Simulation summary

- SiO2 (amorphous, dried, strained exposed Si, 1.4 free OH/nm²), reaction O-H* + Hf(NMe2)4 → O-Hf(NMe2)3* + HNMe2 (Hf(NMe2)4 = tetrakis(dimethylamido)hafnium) at a full inhibitor layer of butanethiol (bound by BuSH → C4H9S* + H*; 0.7 per nm²), 1.45 nm² cell: rev-vdW-DF2//r²SCAN+rVV10 (remark: not checked against measurements; from a constrained structure, not a true saddle; one patch of a glass that a learned potential made; the slab has a lower form) transition-state energy referenced to the reactants at infinite separation -0.87 eV, ETS − EIS, with the adsorbed state as initial state (IS) 0.95 eV